O interstitial in amorphous Ga-Zn-O (Ga:Zn = 1:2), peroxide site, bond lengths at q = 0: O(1)–Ga 1.95 Å, O(1)–Zn 2.07 and 2.25 Å, O(2)–Zn 2.07 and 2.09 Å by r²SCAN (remark: a learned potential made the glass; not checked against measurements, and a related check on crystals missed; the RPA puts such levels lower in energy; one site in one model) => (0/-2) level's depth below the conduction band minimum 1.23 eV
V_O filled by two H in amorphous In-Ga-O, In:Ga = 1:2, averaged over sites by HISS (remark: a learned potential made the glass; not checked against measurements) => (+2/0) level's depth below the conduction band minimum 0.02 eV, CTL (+2/0) depth from the CBM, including any downhill hop at each charge 0.06 eV
interstitial O in amorphous InGaZnO4, at a site where it rests at charge 0 as a peroxide ion, with O bonded to In at 2.16 Å, In at 2.40 Å, and O bonded to Ga at 1.86 Å, In at 2.24 Å by HISS (remark: a learned potential made the glass; not checked against measurements, and a related check on crystals missed; one site in one model) => (0/-2) level's depth below the conduction band minimum 1.74 eV, (0/-2) level relative to the valence band maximum 1.53 eV
interstitial H in amorphous In-Ga oxide (In:Ga = 1:5), 180-atom sample no. 2 by HSE06 (remark: a learned potential made the glass; not checked against measurements; the RPA puts such levels lower in energy) => thermodynamic transition level (+1/-1) below E$_C$ (most favorable site per charge state, only hydride configurations at q = -1) -0.42 eV, E$_C$ − ε(+1/-1) with each charge state at its lowest-energy site -0.11 eV
self-trapped holes (a peroxide at charge +2) in amorphous Ga-Zn oxide (Ga:Zn = 1:5), on atoms within a few Å of an O site at the top of the valence band, originally bonded to Zn at 1.93 Å, Zn at 2.01 Å, Zn at 2.04 Å, Zn at 2.08 Å by HISS (remark: a learned potential made the glass; not checked against measurements, and a related check on crystals missed; one site in one model) => (+2/0) level's depth below the conduction band minimum 2.48 eV, (+2/0) level relative to the valence band maximum 0.92 eV
self-trapped holes (a peroxide at charge +2) in amorphous In-Ga oxide (In:Ga = 1:1), on atoms within a few Å of an O site at the top of the valence band, originally bonded to In at 2.00 Å, In at 2.04 Å by r²SCAN (remark: a learned potential made the glass; not checked against measurements, and a related check on crystals missed; one site in one model; includes a lasting rearrangement of the glass) => (+2/0) level's depth below the conduction band minimum 1.24 eV, (+2/0) level relative to the valence band maximum 0.18 eV
a-Ga$_2$O$_3$ with interstitial O, site optimized at q = 0 to a peroxide unit, with Ga neighbors 1.86 and 2.16 Å from one O and 1.90 and 2.16 Å from the other by r²SCAN (remark: a learned potential made the glass; not checked against measurements, and a related check on crystals missed; the RPA puts such levels lower in energy; one site in one model) => (0/-2) level's depth below the conduction band minimum 1.03 eV
(O$_2$)_i in a-InZnO (In:Zn = 1:3), at a site beside a void where it rests at charge 0 as a triplet O2 molecule, with O bonded to Zn at 2.36 Å, and O bonded to Zn at 2.31 Å by r²SCAN (remark: a learned potential made the glass; not checked against measurements, and a related check on crystals missed; one site in one model) => (-1/-2) level's depth below the conduction band minimum 0.32 eV